Li2O (space group Pnma), (010) surface, 6.2 Å film / rigid-ion Morse (force field) / surface energy: 0.92 J m⁻²